We ran r²SCAN on Ni on the Co site (site 3 of 3) in RuCo5Al6 (Cmmm, no. 65) (doped with 10% nickel) and found that its lattice parameter a is 4.031 Å, its cell length b is 12.10 Å, its lattice constant c is 5.737 Å, its mean dopant-site bond length (CN = 14) is 2.646 Å and its relative change in volume per atom is 0.248 %.
We ran HSE on MgZn2SSe2 (I-4m2, no. 119) and found that its lattice parameter a is 4.014 Å, its lattice constant c is 17.16 Å, its mass per unit volume is 4.144 g/cm3, its average nearest-neighbour interatomic distance is 2.439 Å and its smallest interatomic separation is 2.384 Å.
We ran r²SCAN on Zn on the Al site (site 3 of 3) in BaSc4Al5 (P4/mmm, no. 123) (sublattice concentration 1/20) and found that its lattice parameter a is 3.487 Å, its lattice constant c is 17.82 Å, its mean dopant-site bond length (CN = 14) is 3.125 Å and its relative change in volume per atom is -0.192 %.
When Ca on the La site in La2ZrO5 (Cmcm, no. 63) (sublattice concentration 1/8) is calculated with HSE, the lattice parameter a is 4.207 Å, the cell length b is 11.93 Å, the lattice constant c is 11.13 Å, the mean dopant-site bond length (CN = 6) is 2.380 Å and the relative change in volume per atom is -0.725 %.
When Sb on the Ge site in VWGeSi3 (P4mm, no. 99) (sublattice concentration 1/4) is calculated with r²SCAN, the lattice parameter a is 3.221 Å, the lattice constant c is 7.941 Å, the mean dopant-site bond length (CN = 10) is 2.735 Å and the relative change in volume per atom is 2.271 %.
We ran r²SCAN on Sr on the La site in LaScC (Pmmn, no. 59) (sublattice concentration 1/12) and found that its lattice parameter a is 3.576 Å, its cell length b is 4.623 Å, its lattice constant c is 8.546 Å, its mean dopant-site bond length (CN = 2) is 2.818 Å and its relative change in volume per atom is 0.926 %.
When Sn on the Si site (4-fold site) in Mo2CoNiSi2 (R3m, no. 160) (sublattice concentration 1/8) is calculated with r²SCAN, the lattice parameter a is 3.896 Å, the lattice constant c is 19.82 Å, the mean dopant-site bond length (CN = 4) is 2.510 Å and the relative change in volume per atom is 2.705 %.
We ran r²SCAN on Al5PSb4 (Imm2, no. 44) and found that its lattice parameter a is 4.268 Å, its cell length b is 21.35 Å and its lattice constant c is 6.022 Å.
We ran r²SCAN on Ta7Nb7V7C13P (R3) and found that its lattice parameter a is 8.269 Å and its lattice constant c is 21.71 Å.
We ran r²SCAN on Au5Ag6Sn (Immm, no. 71) and found that its lattice parameter a is 4.063 Å, its cell length b is 8.487 Å and its lattice constant c is 12.41 Å.
We ran r²SCAN on Zn on the Sn site (next to 3 Cu and 3 Ni) in Ni2AuCuSn4 (P-3m1, no. 164) (sublattice concentration 1/16) and found that its lattice parameter a is 4.064 Å, its lattice constant c is 10.32 Å, its mean dopant-site bond length (CN = 6) is 2.632 Å and its relative change in volume per atom is -0.966 %.
When AuCoS2 (P2/c) is calculated with r²SCAN, the lattice parameter a is 6.784 Å, the cell length b is 3.361 Å, the lattice constant c is 5.880 Å, the mass per unit volume is 8.003 g/cm3, the average nearest-neighbour interatomic distance is 2.253 Å and the conventional unit cell angle β is 97.93 deg.
When Y3In3Ga2N8 (Pm, no. 6) is calculated with r²SCAN, the lattice parameter a is 6.120 Å, the cell length b is 3.569 Å and the lattice constant c is 11.37 Å.
We ran GGA-PBEsol on TiRuFeAl (F-43m) and found that its lattice parameter a is 5.911 Å, its mass per unit volume is 7.454 g/cm3, its average nearest-neighbour interatomic distance is 2.560 Å and its smallest interatomic separation is 2.560 Å.
We ran r²SCAN on Y on the Sc site in B2 ScAu (sublattice concentration 1/16) and found that its lattice parameter a is 3.398 Å, its mean dopant-site bond length (CN = 8) is 3.032 Å and its relative change in volume per atom is 1.215 %.
When Ag4Al (I4/m) is calculated with r²SCAN, the lattice parameter a is 6.412 Å, the lattice constant c is 4.084 Å, the mass per unit volume is 9.067 g/cm3, the average nearest-neighbour interatomic distance is 2.833 Å and the smallest interatomic separation is 2.830 Å.
We ran r²SCAN on Li on the Ga site in Nb2GaC MAX phase (P63/mmc, no. 194) (sublattice concentration 1/8) and found that its lattice parameter a is 3.137 Å, its lattice constant c is 13.63 Å, its mean dopant-site bond length (CN = 12) is 3.002 Å and its relative change in volume per atom is 0.435 %.
We ran HSE on Se substituting for Si in α-cristobalite SiO2 (P41212) (1 in 8) and found that its lattice parameter a is 4.965 Å, its lattice constant c is 7.371 Å, its mean dopant-site bond length (CN = 4) is 1.809 Å and its relative change in volume per atom is -0.358 %.
When EuGe2-type BaSi2 is calculated with r²SCAN, the lattice parameter a is 4.054 Å, the lattice constant c is 5.382 Å, the mass per unit volume is 4.195 g/cm3, the average nearest-neighbour interatomic distance is 2.733 Å and the mean bond length at the Ba site for 6-fold coordination is 3.307 Å. When it is measured, a = 4.047, c = 5.33 Å (high-pressure form, EuGe2 type, X-ray diffraction) and the density is 4.26 g/cm³ (high-pressure form, EuGe2 type).
We ran r²SCAN on Cu on the Pd site in PbPdF4 (I4/mcm, no. 140) (sublattice concentration 1/4) and found that its lattice parameter a is 5.862 Å, its lattice constant c is 10.76 Å, its mean dopant-site bond length (CN = 4) is 1.901 Å and its relative change in volume per atom is -1.417 %.
When CoAg2Cu (P3m1, no. 156) is calculated with r²SCAN, the lattice parameter a is 2.736 Å and the lattice constant c is 26.64 Å.
We ran r²SCAN on Si substituting for Sn in SnS2 (I41/amd) (1 in 8) and found that its lattice parameter a is 7.310 Å, its lattice constant c is 10.32 Å, its mean dopant-site bond length (CN = 6) is 2.357 Å and its relative change in volume per atom is -3.035 %.
When Pb on the W site in D019 WCo3 (sublattice concentration 1/6) is calculated with r²SCAN, the lattice parameter a is 5.100 Å, the lattice constant c is 4.120 Å, the mean dopant-site bond length (CN = 12) is 2.615 Å and the relative change in volume per atom is 2.086 %.
We ran HSE on S substituting for O (next to 2 Al and 1 V) in AlVO4 (Pnc2) (1 in 16) and found that its lattice parameter a is 4.734 Å, its cell length b is 4.512 Å, its lattice constant c is 5.623 Å, its mean dopant-site bond length (CN = 3) is 2.329 Å and its relative change in volume per atom is 8.513 %.